Calculated properties

CuRhTe2 (P-3m1) was studied in r²SCAN+rVV10, where its density equals 8.71 g/cm³, its energy above competing phases equals 107 meV/atom, its cohesive energy equals 3.99 eV/atom and its states at Fermi level equals 0.34 per eV per atom. montroydite (HgO) (Pnma, No. 62) was studied in r²SCAN, averaged at 300 K, where its mean hole mass equals 1.37 mₑ. Within r²SCAN+rVV10, ReO2N (Cmcm) is found to have a net moment of 0.0 μB/atom. ScCuSn (P6_3mc, No. 186) was studied in PBE, where its volume equals 19 Å³/atom.